DFT results

compound & symmetry & system & method & result \\
\hline
HfTi2Si3 & No. 5 & - & LAK & density of states within about 0.4 eV of the Fermi level 0.384 states/eV per atom \\
MoNi2Si3 & No. 26 & - & DFT (r2SCAN) & density of states within about 0.4 eV of the Fermi level 0.249 states/eV per atom \\
TiTaNb2N4 & P4mm & neutral N vacancy (next to 1 Nb, 1 Ta and 4 Ti), 32-atom cell & v2-sregTM & density of states within about 0.4 eV of the Fermi level 0.461 states/eV per atom \\
zircon-type LuCrO4 & - & neutral Lu monovacancy (V(Lu)), supercell of 36 atoms & OFR2 & density of states within about 0.4 eV of the Fermi level 0.353 states/eV per atom; spin polarisation near the Fermi level 59.09 %; net spin moment of the cell 2.994 μB; largest spin moment on one atom 1.166 μB \\
Mo2Ir3Co3 & No. 187 & Cu replacing Co (Cu(Co)), 1 out of 9 & r2SCAN+rVV10 & density of states within about 0.4 eV of the Fermi level 0.580 states/eV per atom; spin polarisation near the Fermi level -5.72 %; net spin moment of the cell 10.6 μB; largest spin moment on one atom 1.632 μB \\
Mg2YAg & No. 216 & neutral Y-on-Mg antisite (Y(Mg)) (next to 4 Mg and 4 Y), supercell of 32 atoms & DFT (r2SCAN) & density of states within about 0.4 eV of the Fermi level 0.491 states/eV per atom \\
Ti5Se2S2 & No. 12 & - & TM & density of states within about 0.4 eV of the Fermi level 0.739 states/eV per atom \\
Mo2V2STe7 & P3m1 & - & r2SCAN+rVV10 & density of states within about 0.4 eV of the Fermi level 0.343 states/eV per atom; spin polarisation near the Fermi level 26.33 %; largest spin moment on one atom 1.358 μB \\
V3Mo5N8 & No. 164 & neutral vanadium-on-Mo antisite (site 2 of 3), supercell of 32 atoms & GAM & density of states within about 0.4 eV of the Fermi level 0.513 states/eV per atom \\
LaCu2Sb2 & No. 67 & Pb replacing Sb (Pb(Sb)) (4-fold site), 1 out of 12 & DFT (r2SCAN) & density of states within about 0.4 eV of the Fermi level 0.264 states/eV per atom \\
Sc3Si5 & No. 157 & - & DFT-PBEsol & density of states within about 0.4 eV of the Fermi level 0.349 states/eV per atom \\
Ta8CrCo15 & R-3m & - & MGGAC & density of states within about 0.4 eV of the Fermi level 0.872 states/eV per atom; spin polarisation near the Fermi level 20.99 % \\